Computed values

1. InGaZnO4 quenched into the amorphous state at 3 K ps⁻¹, Ga atom (bonded to 5 O; 3.00 Å from the defect) at an O vacancy holding one H (charge -1; as H on metal; the missing O was bonded to 2 Ga and 2 Zn; nearest metals Ga at 1.6 Å, Zn at 1.7 Å, Zn at 2.0 Å, Ga at 2.5 Å and Zn at 3.4 Å): LAK on r2SCAN geometries (remark: such values missed their lab check; a learned potential made the glass; it may ionize in a larger cell; metals trap two of the electrons, and in HSE06 such forms are almost never as stable as charge +1) C_Q (e²qQ/h) of ⁷¹Ga -15.9 MHz